DFT results

| Formula | System | Functional | Remark | Result |
|---|---|---|---|---|
| GaAs(110), with one OH on each top Ga and one H on each top As | etch step *Ga + *AsH2 + HCl(g) → *Ga-Cl + AsH3(g) (HCl turning AsH2 into AsH3; once the site has reacted with 1 HCl), simulation cell with a 1.35 nm² cross-section parallel to the surface | HSE06-D3(BJ)//r²SCAN+rVV10 | not checked against measurements; a better way to the gas may need less; a surface atom is also pulled from its site; the surface is metastable, as it has a lower form | ΔE_des of the gaseous product 0.26 eV |
| Se adatom on a freestanding 1T-phase SnSe2 monolayer | - | dielectric-dependent range-separated hybrid r²SCAN | one charge is never the lowest in HSE06 (negative U); such values missed their lab check | E(+2/+1) - E_VBM 0.83 eV; E_CBM - E(+2/+1) 1.53 eV; CTL (+2/+1) w.r.t. vacuum -6.21 eV; E(+1/0) - E_VBM 0.75 eV; E_CBM - E(+1/0) 1.61 eV; CTL (+1/0) w.r.t. vacuum -6.30 eV |